Task: estimate the rev-vdW-DF2//r²SCAN+rVV10 result for C2H6 on bare La2O3(0001) in its hexagonal polymorph (molecular adsorbate, areal density 0.83 nm⁻²).
Answer: adsorption energy (negative if bound) -0.22 eV